WSeTe, two-dimensional (2D) nanosheet
functional: PBEsol
remark: doubtful
ionization energy: 5.3 eV

GeS, sheet
functional: r²SCAN
ionization energy: 5.3 eV